Calculated properties

At the r²SCAN+rVV10//rev-vdW-DF2 level, the reaction RuCl2(CO)3(g) + CH3OH(g) → Ru(s) + HCHO(g) + 3 CO(g) + 2 HCl(g) (remark: this method missed its lab check, putting depositions too far uphill) shows a reaction energy from total electronic energies of 3.76 eV, a Gibbs reaction energy at 200 °C, all gases at 1 bar each of 0.75 eV, a Gibbs reaction energy at 300 °C, all gases at 1 bar each of 0.21 eV and a Gibbs reaction energy at 400 °C, all gases at 1 bar each of -0.32 eV. According to RPBE//rev-vdW-DF2, the reaction 3 MoO2Br2(g) + 4 CO(g) → Mo(s) + 2 MoOBr3(g) + 4 CO2(g) (remark: this method missed its lab check, putting depositions too far uphill) has a reaction energy from total electronic energies of -2.00 eV, a Gibbs reaction energy at 200 °C, all gases at 1 bar each of -0.85 eV, a Gibbs reaction energy at 300 °C, all gases at 1 bar each of -0.67 eV and a Gibbs reaction energy at 400 °C, all gases at 1 bar each of -0.49 eV.